Simulation summary

Calculations on thermal atomic layer deposition of NbSi$_{2}$ from Nb(CH$_{3}$)$_{3}$Cl$_{2}$ followed by SiH$_{2}$Cl$_{2}$ on the Si-terminated NbSi$_{2}$(10-12) surface (doses: 10 Pa for 2 s then 100 Pa for 10 s, with 5 s purges) with a mean-field microkinetic model on RPBE//rev-vdW-DF2 (worse than guessing on published processes) (remark: this model missed its lab check; the model has no sink for the precursor's carbon, so any that stays limits growth; some by-products' volatility is assumed; saturation is unsure, as dense layers rebuild the surface; no growth of NbSi2; that may be false, as this functional puts deposition too far uphill; not yet steady) yield a net areal density of Nb atoms added per cycle at 100 °C of 0.00 atoms/nm² and a net areal density of Si atoms added per cycle at 100 °C of -0.0060 atoms/nm².